Simulation summary

HfN4TaZr2 (P-6m2, hexagonal), neutral Hf-on-Ta antisite (HfTa), 32-site supercell
functional: r²SCAN
DOS within ~0.4 eV of E_F: 0.303 states/eV per atom

Hf3Se4Te2 (P3m1, trigonal)
functional: r²SCAN+D3(BJ)
DOS within ~0.4 eV of E_F: 0.148 states/eV per atom